{"compound": "gas-phase reaction Si(OCH3)3(CH2CH2CH3) + cyclo[NHSiH2NHSiH2] → Si(OCH3)2(CH2CH2CH3)(NHSiH2NHSiH2OCH3)", "system": "second reactant: a molecular model of a silazane ring of two Si; surface modeled: silicon nitride", "method": "r2SCAN-D4//ωB97X-D3(BJ)", "remark": "not checked against measurements; a structure keeps a stray imaginary mode; a lower saddle may exist", "relative enthalpy ΔH of the singlet TS in step 1 of 2 at 298 K (separated reactants as zero) [kJ/mol]": 20.3}
{"compound": "Ir(111), with a quarter layer of O in fcc hollows (2×2)", "system": "C atom (bonded to 2 H, N and C) of intact adsorbed HNEtMe, coverage 0.98 per nm²", "method": "RPBE ΔSCF on r2SCAN+rVV10 geometries", "remark": "its lab check passed, but had no case like this", "BE(C 1s) relative to the Fermi edge with single-line experimental calibration [eV]": 285.26}
{"compound": "alpha-quartz SiO₂", "system": "complex of a Mg dopant on a Si site and a Mg dopant on a Si site (MgSi–MgSi), ground-state configuration in each charge state", "method": "HSE06 hybrid DFT", "remark": "the supercell may bias an open shell's anisotropy; depends on the cell's size; it may have changed its form; not checked against measurements", "(0/-1) charge transition level above the VBM at -2% biaxial strain in the (001) plane [eV]": 3.116}
{"compound": "pristine monoclinic ZrO₂(-111)", "system": "Mo atom (bonded to O and 4 Cl, and to O of the surface) of intact adsorbed MoOCl4, θ = 0.75 nm⁻²", "method": "r2SCAN+rVV10", "remark": "partly dissociated, with a bond stretched by over 18%", "d(Mo–O) [angstrom]": 1.66, "shortest Mo–Cl bond length [angstrom]": 2.28, "d_max(Mo–Cl) [angstrom]": 2.70, "Mo(adsorbate)-O(surface) bond distance [angstrom]": 1.83, "vertical distance above the highest heavy atom of the adsorbate-free surface [angstrom]": 1.9}
{"compound": "the reaction Ru(acac)3* + H* → Ru(acac)2* + Hacac* on Al/Ru-terminated RuAl(110)", "system": "Hacac: acetylacetone (enol), acac: acetylacetonate", "method": "harmonic transition-state theory on optB88-vdW//rev-vdW-DF2", "remark": "the same calculation in rev-vdW-DF2 missed its lab check on barriers; the path may rise further; the barrier may be far too high, as the path may not begin at the reactant's lowest pose; only an estimate, as no saddle converged", "log10 k_fwd (s⁻¹ per site, unit coverages) at 200 °C": -12.3, "log10 k_fwd (s⁻¹ per site, unit coverages) at 300 °C": -8.1, "log10 k_fwd (s⁻¹ per site, unit coverages) at 400 °C": -5.2, "lg(k_rev/s⁻¹) at 300 °C, site-normalised, unit coverages": -5.9}
{"compound": "amorphous 3:1:1 indium-gallium-zinc oxide", "system": "O atom (bonded to 4 In; 2.68 Å from the defect) at an O vacancy holding two H (charge +2; as one H on metal and a hydroxyl; the missing O was bonded to 3 In and 1 Zn; nearest metals In at 2.1 Å, In at 2.2 Å, Zn at 2.7 Å, In at 2.7 Å and Zn at 2.9 Å)", "method": "r2SCAN meta-GGA", "remark": "such values missed their lab check; a learned potential made the glass", "¹⁷O quadrupole coupling constant (C_Q) [MHz]": 2.82, "electric-field-gradient (EFG) asymmetry η": 0.51}
{"compound": "Ga-Zn-O in the amorphous phase (Ga:Zn at. ratio 2:1)", "system": "Ga atom (bonded to 4 O; to 5 O without the defect; 1.45 Å from the defect) at an O vacancy (charge 0; the missing O was bonded to 3 Ga; nearest metals Ga at 1.4 Å, Ga at 2.2 Å, Ga at 2.8 Å, Zn at 3.3 Å and Ga at 3.3 Å)", "method": "HSE06 on r2SCAN geometries", "remark": "such values missed their lab check; a learned potential made the glass", "⁷¹Ga QCC (C_Q) [MHz]": 12.2}
{"compound": "4H-SiC", "system": "complex of a S dopant on a C site and a Si monovacancy (SC–VSi), 4H polytype, charge 0, spin 1, on the hexagonal site of C and the hexagonal site of Si, about Cs symmetry, nucleus: Si with 4 C at 1.83 to 1.91 Å, 1.83 Å from the atom with the most spin, mean of 2 alike, the lower in isotropic coupling's size of 2 such", "method": "DD-PBE0 on HSE06 geometries", "remark": "the isotropic part lacks core polarization", "Fermi-contact hyperfine coupling a for silicon-29 [MHz]": 10.9, "b(²⁹Si) (A∥ = a + 2b) [MHz]": -0.44}
{"compound": "Au(001)/P4mm-KNbO₃(001)/Au(001) junction in short circuit", "system": "abrupt interfaces, fcc Au strained to match a single-domain film of 16 cation planes, NbO₂-terminated below and KO-terminated above, P_up state formed spontaneously from P_down", "method": "LDA on r2SCAN+rVV10 geometries", "remark": "the same calculation in HSE06 missed its lab check; sensitive to the k-mesh; a band edge is near the Fermi level in r2SCAN+rVV10, so carriers may spill into the film", "electron barrier Φ_e at the interface with negative bound polarization charge [eV]": 0.05, "E_C − E_F at the interface that the polarisation points towards [eV]": 1.19, "depth of the valence-band maximum below the electrode Fermi level (P away from the interface) [eV]": 1.49, "hole barrier height for polarization directed toward the interface [eV]": 0.34}
{"compound": "alpha-Al₂O₃", "system": "complex of a Ge dopant on an Al site and a N dopant on an O site (GeAl–NO), ground-state configuration in each charge state", "method": "r2SCAN meta-GGA", "remark": "the pair may not be bound; its two charges lie on unlike sites or axes; not checked against measurements", "charge-state transition level (0/2-) referenced to the VBM [eV]": 5.63, "dε(0/-2)/dP, referenced to the VBM [meV/GPa]": 40, "pressure coefficient of the energy separation from the (0/-2) level up to the CBM [meV/GPa]": 9}
{"compound": "am-HfO₂ with a surface F concentration of 6.7 at./nm²", "system": "Si atom (bonded to 4 F, and to O of the surface) of intact adsorbed SiF4, θ = 0.84 nm⁻²", "method": "HSE06 ΔSCF on r2SCAN+rVV10 geometries", "remark": "not checked against measurements; one small patch, and a learned potential made the glass; the surface is metastable, as it has a lower form; a bond of the surface opens", "XPS chemical shift of Si 2p3/2 vs. Si bonded to 4 F in SiF₄(g) [eV]": -2.43}
{"compound": "gaseous Y(NH2)2", "system": "name: diamidoyttrium", "method": "binary-encounter-Bethe (BEB) theory on G0W0 levels//ωB97X-D3(BJ)", "remark": "not checked against measurements", "electron-impact TICS at 50 eV [Å²]": 11.8, "electron-impact TICS at 70 eV [Å²]": 11.9, "electron-impact TICS at 100 eV [Å²]": 11.3, "electron-impact TICS at 200 eV [Å²]": 8.71, "electron-impact TICS at 500 eV [Å²]": 5.03, "electron-impact TICS at 1000 eV [Å²]": 3.03}
{"compound": "hydroxylated anatase TiO2(001), with 4.7 terminal OH per nm²", "system": "Si atom (in Cl5Si2; bonded to 2 Cl and Si, and to O of the surface) of the adsorbed product of the step O-H* + Si2Cl6 → O-Si(SiCl3)Cl2* + HCl (SiCl3 = trichlorosilyl), coverage 0.78 per nm²", "method": "r2SCAN ΔSCF on r2SCAN+rVV10 geometries", "remark": "its lab check passed, but had no case like this; the real surface's full reconstruction is left out; the product may have lower forms", "BE(Si 2p3/2) relative to E_vac of the surface prior to adsorption (single-line experimental calibration) [eV]": 107.75}
{"compound": "polar orthorhombic HfO₂ (space group Pca2_1) with 6.25% of the cations replaced by Ba and 6.25% by W", "system": "σ = 0, Hf₂₈Ba₂W₂O₆₄ SQS (one configuration), homogeneous P reversal through Pbcm, O anions traversing the metal planes", "method": "r2SCAN+rVV10", "remark": "this method missed its lab check; real films switch at far lower fields", "forward intrinsic coercive field (maximum-slope estimate from the switching path) [MV/cm]": 16.2, "intrinsic switching field from the maximum slope of the energy path, backward [MV/cm]": 13.2}
{"compound": "zinc-blende BP", "space_group": "F-43m", "system": "interstitial As, charge +1, no free-carrier scattering, 1e20 defects/cm³", "method": "PBEsol (partly with r2SCAN force constants) + T-matrix and Boltzmann transport", "remark": "the same calculation in r2SCAN missed its lab check on dopants that give free carriers; from a small supercell, whose images affect the defect strongly", "phononic thermal conductivity k_ph at 200 K [W/m-K]": 186, "phononic thermal conductivity k_ph at 400 K [W/m-K]": 96.9, "phononic thermal conductivity k_ph at 600 K [W/m-K]": 71.4}
{"compound": "Ge-backed O dangling bond (one Ge neighbour) near the GeO₂/Ge(111) interface", "system": "in the amorphous GeO₂, 5.3 Å away from interface 2", "method": "TASK", "remark": "one site in one model; one charge is only metastable; the same calculation in HSE06 missed its lab check", "E(0/-1) − E_V, with E_V of Ge [eV]": -0.61}
{"compound": "saddle point for the gas-phase HfCl₄ + SiF₄ → HfCl₃F + SiClF₃ ligand-exchange reaction", "system": "singlet PES", "method": "ωB97X-D3(BJ)", "Si-Cl distance (forming bond) [angstrom]": 2.32, "Mayer bond order of the forming Si-Cl bond": 0.68}
{"compound": "TaSi₂", "space_group": "#180", "system": "suspended (0001)-oriented film, 0.22 nm in thickness,, conduction along [11-20] at 300 K, thickness of 1 atomic plane", "method": "RPBE on rescaled r2SCAN geometries", "remark": "not checked against measurements; the relaxation wasn't fully converged", "conductance per unit width in the ballistic limit (Fermi energy shifted by -0.2 eV) [G₀/nm]": 5.55, "conductance per unit width in the ballistic limit (Fermi energy shifted by -0.1 eV) [G₀/nm]": 5.82, "conductance per unit width in the ballistic limit (Fermi energy shifted by +0.1 eV) [G₀/nm]": 5.04, "conductance per unit width in the ballistic limit (Fermi energy shifted by +0.2 eV) [G₀/nm]": 4.36}
{"compound": "CdTe (F-43m) with Sb on 1.56% of the Te sites (2.3×10²⁰ cm⁻³)", "system": "periodic array of neutral dopants, at the undoped r2SCAN+rVV10 lattice, no spin-orbit coupling", "method": "LAK on r2SCAN geometries", "remark": "not checked against measurements; its carriers are neither clearly free nor bound", "doping-induced conduction band edge shift (aligned at the host cores) [eV]": 0.027, "unfolded spectral weight of the conduction band minimum [%]": 100, "projection of the CBM state onto Sb [%]": 0.7}
{"compound": "amorphous 1:3:6 indium-gallium-zinc oxide", "system": "Zn atom (with a share of the trapped electrons; neighbours O at 1.96, 2.02 and 2.03 Å; nearest metal Zn at 2.51 Å; 2.81 Å from the defect) at interstitial H (charge -1; as a hydroxyl; nearest metals Zn at 2.3 Å, Zn at 2.3 Å, Zn at 2.6 Å, Zn at 2.7 Å and In at 2.8 Å)", "method": "r2SCAN meta-GGA", "remark": "such values missed their lab check; a learned potential made the glass; metals trap two of the electrons, and in HSE06 such forms are almost never as stable as charge +1", "nuclear quadrupole coupling constant C_Q of ⁶⁷Zn [MHz]": -8.3, "electric-field-gradient (EFG) asymmetry η": 0.80}
{"compound": "β-Si3N4", "space_group": "P63/m", "system": "Hf on Si's site next to a vacancy of N, charge 0, spin 1/2, on the N site with 3 Si at a mean 1.73 Å, about Cs symmetry, nucleus: Si with 3 N at 1.75 Å, 2.76 Å from the atom with the most spin", "method": "r2SCAN on HSE06 geometries", "remark": "the isotropic part lacks core polarization", "Fermi-contact hyperfine coupling a for silicon-29 [MHz]": -351, "b(²⁹Si) (A∥ = a + 2b) [MHz]": -23.0}
{"compound": "SiH₄* on Co/Si-terminated CoSi(100) bearing 3.2 pre-adsorbed N,N′-dimethylacetamidinate (Me-amd) ligands per nm²", "system": "1.56 nm² cell, Me-amd: N,N'-dimethylacetamidinate", "method": "optB88-vdW//rev-vdW-DF2", "remark": "the same calculation in rev-vdW-DF2 missed its lab check on clean surfaces; it may split as it lands; the layer has a lower arrangement that the search missed; the clean surface's cell may differ in width", "shift in adsorption energy vs. the clean surface (positive if weaker) [eV]": 0.13}
{"compound": "gas-phase dissociative ionization e⁻ + Bi(NMe2)3 → Bi(NMe2)2⁺ + NMe2 + 2 e⁻", "method": "CCSD(T)//ωB97X-D3(BJ)", "remark": "not checked against measurements", "thermochemical onset at 0 K [eV]": 8.06}
{"compound": "a bilayer of GaSe-type Ga2SSe (S-Ga-Ga-Se from the bottom) on ZrS2 sliding from AbC AbbA to AbC BccB stacking", "system": "sites lettered from the bottom, anions in capitals, strained to a common lattice", "method": "rev-vdW-DF2", "remark": "not checked against measurements", "cell parameter a [angstrom]": 3.676, "change in electrostatic potential difference across the slab (vacuum above minus vacuum below) [mV]": -8.4, "2D switchable OOP polarization (half the absolute change in dipole moment per area) [pC/m]": 0.037}